## α-cristobalite SiO2(101) slab with 4.9 single Si–OH groups per square nanometer of surface, reaction O-WF5* + Me2NNH2 → O-WF4(NHNMe2)* + HF (co-reactant's ligand exchange; following O-H* + WF6 → O-WF5* + HF; the grafted W is bonded to one O of the surface), computational cell spanning 1.63 nm^2
transition-state theory on r²SCAN+rVV10 results
remark: this method missed its lab check on barriers
log10(k/s⁻¹) from the adsorbed state at 100 °C: 0.6
log10(k/s⁻¹) from the adsorbed state at 200 °C: 2.7
log10(k/s⁻¹) from the adsorbed state at 300 °C: 4.0
log10(k/s⁻¹) from the adsorbed state at 400 °C: 5.0